- an extra Cu atom in amorphous TeO2, charge +2, Fermi level at mid-gap, mean over cells' lowest sites: HSE06 on r²SCAN geometries (remark: not checked against measurements; a learned potential made the glass) dissolution energy with respect to a free Cu atom -2.75 eV